Al$_{3}$GaInB$_{3}$N$_{8}$ (Pm) was studied in PET-OMAD-S (machine-learned potential), where its elastic Debye temperature equals 808.2 K. Within MACE-MPA-0+D3(BJ) (machine-learned potential), Cd$_{2}$P$_{2}$O$_{7}$ (C2/m) is found to have an elastic Debye temperature of 414.0 K. MoAu5 (P-3m1) was studied in EAM (force field), where its elastic Debye temperature equals 158.3 K. Within PBE, ScIn$_{2}$Al$_{3}$N$_{6}$ (scandium indium aluminum nitride) (Cm) is found to have an elastic Debye temperature of 546.2 K. Within LDA, InGa$_{4}$As$_{5}$ (indium gallium arsenide) (Imm2) is found to have an elastic Debye temperature of 317.5 K. Within PBEsol, Cd4HgS5 (R3m) is found to have an elastic Debye temperature of 204.8 K. Within PBEsol, the Ru-Pt-Ni compound Ru$_{2}$PtNi (P3m1) is found to have an elastic Debye temperature of 397.6 K. Within Stillinger-Weber (force field), Cd$_{8}$SeS$_{3}$Te$_{4}$ (P3m1) is found to have an elastic Debye temperature of 230.4 K. L10 AuPd (P4/mmm) was studied in EAM (force field), where its elastic Debye temperature equals 206.7 K. the Sr-Sn-Pb compound SrSnPb$_{2}$ (P4/mmm) was studied in MACE-MPA-0 (machine-learned potential), where its elastic Debye temperature equals 152.6 K. Cd$_{8}$TeS$_{3}$Se$_{4}$ (R3m) was studied in Stillinger-Weber (force field), where its elastic Debye temperature equals 267.4 K. Within PBE, CuAu-ordered AlGaAs2 (P-4m2) is found to have an elastic Debye temperature of 350.5 K. MgCdO$_{2}$ (magnesium cadmium oxide) (P4/mmm) was studied in PBE, where its elastic Debye temperature equals 485.2 K. MgCdZn$_{2}$S$_{4}$ (magnesium cadmium zinc sulfide) (P3m1) was studied in PBEsol, where its elastic Debye temperature equals 293.1 K. BaSrTiSnO6 (I-4) was studied in rigid-ion Morse (force field) (remark: doubtful), where its elastic Debye temperature equals 537.3 K. Within PET-OMat-S (machine-learned potential), Al3Cu (Pm-3m) is found to have an elastic Debye temperature of 353.5 K.